clean m-HfO₂(-111), surface Hf atom (bonded to 6 O, and to N of the adsorbate; 0.8 Å below the adsorbate-free surface's top heavy atom) beside intact adsorbed SiH3(NiPr2), surface coverage 0.76 nm⁻²
functional: PBEsol ΔSCF on r2SCAN+rVV10 geometries
remark: its lab check passed, but had no case like this; at best metastable, as a reacted form is lower; less sure for a transition metal in a compound
core-level Hf 4f7/2 binding-energy shift (relative to the substrate's own line): -0.05 eV